Calculated properties

amorphous InGaZnO4 cooled from the melt at 270 K/ps, O atom (bonded to 2 In, 1 Ga and 1 Zn; 3.50 Å from the defect) at an O vacancy (charge +2; the missing O was bonded to 3 In and 1 Zn; nearest metals In at 1.8 Å, Zn at 2.2 Å, In at 2.4 Å, In at 2.6 Å and Zn at 3.3 Å) by r2SCAN (remark: not checked against measurements; a learned potential made the glass; includes a lasting rearrangement of the glass; without the cell's charged background, about 0.2 eV higher per unit of positive charge; with the core hole its sign may differ) → initial-state chemical shift of the O 1s binding energy from its mean in the defect-free film 0.47 eV, initial-state O 1s core-level shift (CLS) from the same atom's binding energy in the pristine structure -0.16 eV